Computed values

| formula | space group | system | theory | remark | result |
|---|---|---|---|---|---|
| SrBaO2 | No. 166 | - | r2SCANh | - | calculated band gap 3.80 eV |
| Sb6O8Te | No. 148 | - | HSE06 | - | formation energy -1.05 eV per atom |
| Er2AsCl2 | No. 164 | - | r2SCAN+rVV10 | 4f levels left out | calculated band gap 0.00 eV |
| InEu3O(100) slab | No. 221 | - | RPBE | - | adsorption energy of H by RPBE -0.63 eV |
| ilmenite-type MnNiO3 | - | - | r2SCAN | - | density 5.77 g/cm³; energy above competing phases -52 meV/atom; cohesive energy 5.03 eV/atom |
| Re6TlSe8Cl3 | No. 2 | - | HSE06 | - | calculated least direct gap 2.16 eV |
| Al31Co | No. 221 | isolated Co impurity | r2SCAN | - | heat of solution of the dopant -0.45 eV; heat of solution of the dopant at saturation 1.10 eV; change of volume by one atom of the dopant -10.7 Å³; binding energy of the dopant with a vacancy -0.03 eV |
| ThBiTe(001) slab | No. 129 | - | r2SCAN | on (001), O next to Th, H to Te | barrier to splitting adsorbed H2O in r2SCAN 1.11 eV; barrier to splitting gaseous H2O in r2SCAN 0.27 eV; energy of H2O's fragments side by side in r2SCAN -0.16 eV; transition-state energy for splitting H2O in r2SCAN 0.27 eV |